When the reaction In-O + H2S → In-SH + H-O of one molecule with one In-O bond in In₂O₃ in the amorphous state (at one 2.14 Å bond picked as typical, with the attacked In bonded to 6 O, and the leaving O to 3 In at angles of 100° and 118° to the bond) is calculated with r²SCAN+rVV10 (remark: this method missed its lab check on reaction energies; a learned potential made the glass; other bonds change too; the search is unsure in glasses with a metal; the molecule falls apart with no barrier; the attacked bond doesn't fully break), the free energy of reaction (each gas at 1 bar, 25 °C) is 3.17 eV, the free energy of reaction (each gas at 1 bar, 400 °C) is 3.86 eV and the free energy of reaction (each gas at 1 bar, 900 °C) is 4.73 eV. When the reaction Te-O + H2O → Te-OH + H-O of one molecule with one Te-O bond in TeO₂ in the amorphous state (at one 2.13 Å bond picked as typical, with the attacked Te bonded to 4 O, and the leaving O to 2 Te at an angle of 132° to the bond) is calculated with r²SCAN+rVV10 (remark: this method missed its lab check on reaction energies; a learned potential made the glass; other bonds change too), the free energy of reaction (each gas at 1 bar, 25 °C) is 0.43 eV, the free energy of reaction (each gas at 1 bar, 400 °C) is 1.09 eV and the free energy of reaction (each gas at 1 bar, 900 °C) is 1.94 eV. When the reaction Si-O + H2S → Si-SH + H-O of one molecule with one Si-O bond in amorphous HfSiO4 (at one 1.6 Å bond picked for a low transition state, with the attacked Si bonded to 4 O, and the leaving O to 2 Si at an angle of 130° to the bond) is calculated with r²SCAN+rVV10 (remark: this method missed its lab check on reaction energies; a learned potential made the glass; the search is unsure in glasses with a metal; the molecule splits at another bond first; the attacked bond doesn't fully break), the free energy of reaction (each gas at 1 bar, 25 °C) is 0.38 eV, the free energy of reaction (each gas at 1 bar, 400 °C) is 1.01 eV and the free energy of reaction (each gas at 1 bar, 900 °C) is 1.81 eV. When the reaction Ti-O + HF → Ti-F + H-O of one molecule with one Ti-O bond in SrTiO₃ in the amorphous state (at one 1.79 Å bond picked for a low transition state, with the attacked Ti bonded to 5 O, and the leaving O to 2 Ti and 1 Sr at angles of 106° and 157° to the bond) is calculated with r²SCAN+rVV10 (remark: this method missed its lab check on reaction energies; a learned potential made the glass; other bonds change too; the search is unsure in glasses with a metal; the molecule falls apart with no barrier; the attacked bond doesn't fully break), the free energy of reaction (each gas at 1 bar, 25 °C) is -1.14 eV, the free energy of reaction (each gas at 1 bar, 400 °C) is -0.56 eV and the free energy of reaction (each gas at 1 bar, 900 °C) is 0.18 eV. When the reaction La-O + NH3 → La-NH2 + H-O of one molecule with one La-O bond in La₂Hf₂O₇ in the amorphous state (at one 2.43 Å bond picked for a low transition state, with the attacked La bonded to 5 O, and the leaving O to 1 Hf and 2 La at angles of 118° and 129° to the bond) is calculated with r²SCAN+rVV10 (remark: this method missed its lab check on reaction energies; a learned potential made the glass; other bonds change too; the search is unsure in glasses with a metal; the attacked bond doesn't fully break), the free energy of reaction (each gas at 1 bar, 25 °C) is 0.54 eV, the free energy of reaction (each gas at 1 bar, 400 °C) is 1.16 eV and the free energy of reaction (each gas at 1 bar, 900 °C) is 1.93 eV. When the reaction Si-H + NH3 → Si-NH2 + H2 of one molecule with one Si-H bond in hydrogenated amorphous silicon, with 10% H (modelled as H12Si108) (at one 1.5 Å bond picked as typical, with the attacked Si bonded to H at 1.50, Si at 2.35, Si at 2.36 and Si at 2.36 Å, and the leaving H to 1 Si) is calculated with r²SCAN+rVV10 (remark: this method missed its lab check on reaction energies; a learned potential made the glass; some cells of the glass have a lower form), the free energy of reaction (each gas at 1 bar, with the by-product removed to the gas, 25 °C) is 0.00 eV, the free energy of reaction (each gas at 1 bar, with the by-product removed to the gas, 400 °C) is 0.11 eV and the free energy of reaction (each gas at 1 bar, with the by-product removed to the gas, 900 °C) is 0.20 eV. We ran r²SCAN+rVV10 on the reaction C=C + NH3 → C(NH2)-CH of one molecule with one C=C bond in a-C:H network whose H atomic fraction is 36% (represented by C₉₆H₅₄) (at one 1.34 Å bond picked as typical, with the attacked C bonded to 1 H and 2 C, and the double bond's other C to 3 C at angles of 117° and 126° to the bond) (remark: this method missed its lab check on reaction energies; the glass is a bond-switching model) and found that its free energy of reaction (each gas at 1 bar, 25 °C) is 1.99 eV, its free energy of reaction (each gas at 1 bar, 400 °C) is 2.68 eV and its free energy of reaction (each gas at 1 bar, 900 °C) is 3.58 eV. When the reaction Al-O + HF → Al-F + H-O of one molecule with one Al-O bond in MgAl₂O₄ in the amorphous state (at one 1.75 Å bond picked for a low product, with the attacked Al bonded to 4 O, and the leaving O to 2 Al and 1 Mg at angles of 96° and 132° to the bond) is calculated with r²SCAN+rVV10 (remark: this method missed its lab check on reaction energies; a learned potential made the glass; other bonds change too; the search is unsure in glasses with a metal; the molecule falls apart with no barrier; the attacked bond doesn't fully break; includes a lasting rearrangement of the glass), the free energy of reaction (each gas at 1 bar, 25 °C) is -1.66 eV, the free energy of reaction (each gas at 1 bar, 400 °C) is -1.07 eV and the free energy of reaction (each gas at 1 bar, 900 °C) is -0.30 eV. When the reaction Si-O + CH3OH → Si-OCH3 + H-O of one molecule with one Si-O bond in amorphous SiO2 with one OH group to six Si (modelled as Si36O75H6) (at one 1.64 Å bond picked as typical, with the attacked Si bonded to 4 O, and the leaving O to 2 Si at an angle of 132° to the bond) is calculated with r²SCAN+rVV10 (remark: this method missed its lab check on reaction energies; the glass is a bond-switching model; includes a lasting rearrangement of the glass), the free energy of reaction (each gas at 1 bar, 25 °C) is 1.31 eV, the free energy of reaction (each gas at 1 bar, 400 °C) is 2.03 eV and the free energy of reaction (each gas at 1 bar, 900 °C) is 2.94 eV. We ran r²SCAN+rVV10 on the reaction Si-O + NH3 → Si-NH2 + H-O of one molecule with one Si-O bond in TiSi₂O₆ in the amorphous state (at one 1.61 Å bond picked as typical, with the attacked Si bonded to 4 O, and the leaving O to 2 Si at an angle of 134° to the bond) (remark: this method missed its lab check on reaction energies; a learned potential made the glass; other bonds change too; the search is unsure in glasses with a metal; the attacked bond doesn't fully break; counted from a lower form of the glass) and found that its free energy of reaction (each gas at 1 bar, 25 °C) is 1.46 eV, its free energy of reaction (each gas at 1 bar, 400 °C) is 2.11 eV and its free energy of reaction (each gas at 1 bar, 900 °C) is 2.93 eV. When the reaction Si-O + CH3OH → Si-OCH3 + H-O of one molecule with one Si-O bond in a-SiOCN containing 11 at.% H (Si₄₀O₄₀N₁₈C₁₀H₁₄ cell) (at one 1.6 Å bond picked as typical, with the attacked Si bonded to 3 O and 1 C, and the leaving O to 2 Si at an angle of 120° to the bond) is calculated with r²SCAN+rVV10 (remark: this method missed its lab check on reaction energies; the glass is a bond-switching model; other bonds change too; the attacked bond doesn't fully break), the free energy of reaction (each gas at 1 bar, 25 °C) is 2.34 eV, the free energy of reaction (each gas at 1 bar, 400 °C) is 3.07 eV and the free energy of reaction (each gas at 1 bar, 900 °C) is 3.99 eV. When the reaction Si-O + HCl → Si-Cl + H-O of one molecule with one Si-O bond in bond-switching model of amorphous SiO₂ at normal density (at one 1.62 Å bond picked as typical, with the attacked Si bonded to 4 O, and the leaving O to 2 Si at an angle of 156° to the bond) is calculated with r²SCAN+rVV10 (remark: this method missed its lab check on reaction energies; the glass is a bond-switching model; the attacked bond doesn't fully break), the free energy of reaction (each gas at 1 bar, 25 °C) is 1.81 eV, the free energy of reaction (each gas at 1 bar, 400 °C) is 2.41 eV and the free energy of reaction (each gas at 1 bar, 900 °C) is 3.18 eV.